- Co substituting for Ni at the Σ5 (210)[001] symmetric tilt grain boundary in fluorite NiSi2, one solute atom per 1.30 nm²: DFT (r2SCAN) (remark: not checked against measurements) energy of the solute at its most stable segregation site minus that on a substitutional site in bulk NiSi₂ 0.11 eV